Calculated properties

Mg4La3Sc [P4/mmm] | DFT (r2SCAN) | enthalpy of formation: -0.09 eV per atom
Sn4PtSe10 [P-3m1], neutral selenium monovacancy (V_{Se}) (site 4 of 5), periodic cell with 45 atoms | r2SCAN+rVV10 | mean radial shift ⟨Δr⟩ of the defect's first neighbours (negative if inward): 0.005 Å | greatest distance moved by any host atom: 0.135 Å
Y3NiIn3Sn2(10-10) surface [P-62m], 13.0 Å thick layer | mBEEF | density of electronic states g(E) within roughly 0.2 eV on either side of the Fermi level: 0.481 states/eV per atom
MnCr2TeO8 [Cmmm], neutral oxygen monovacancy (V_{O}) (next to 2 Cr and 1 Te), periodic cell with 24 atoms | r2SCAN+rVV10 (remark: not the ground state) | density of electronic states g(E) within roughly 0.4 eV on either side of the Fermi level: 0.162 states/eV per atom | total spin magnetic moment of the cell: 18 μB | highest spin moment of any atom: 2.791 μB
hcp Ag [P63/mmc] | M11-L | density of electronic states g(E) within roughly 0.4 eV on either side of the Fermi level: 0.275 states/eV per atom
CrRu2Zn(110) surface [P4/mmm], 4.1 Å thick layer | HISS | theoretical bandgap energy: 0.00 eV
ordered ScSe0.8S0.2(110) surface [I4/m], 12.0 Å thick layer | r2SCAN+SOC | work function Φ: 2.95 eV
Pt3Zn2 [P4/mmm], (110) surface, 6.0 Å film | DFT (r2SCAN) | work function Φ: 5.08 eV
BaSr2Mg2In2 [R-3m], (11-20) surface, 5.2 Å film | AM05 (remark: doubtful: so small a gap may close between the k-points) | theoretical bandgap energy: 0.04 eV
CaPtGeSi2(100) surface [I4mm], 12.8 Å thick layer | hybrid DFT (HSE06) | density of electronic states g(E) within roughly 0.2 eV on either side of the Fermi level: 0.278 states/eV per atom
TiSi [Cmcm], neutral oxygen interstitial (O_{i}), Ti-rich environment, 24 atoms per supercell | DFT (r2SCAN) | ΔE_f: -1.45 eV
Ti3Cu2Ga(101) surface [P4/mmm], 10.8 Å thick layer | DFT (r2SCAN) | avg. NN distance r_NN: 2.633 Å | height difference between the highest and lowest nuclei in the film: 9.765 Å | shortest interatomic contact: 2.557 Å